## defect chalcopyrite zinc selenogallate [I-4]
HSE06's gap, shifted by Allen-Heine-Cardona theory (r2SCAN) and a learned potential's expansion (of a structure that only it relaxed) results
band gap at 300 K using r2SCAN phonons: 2.33 eV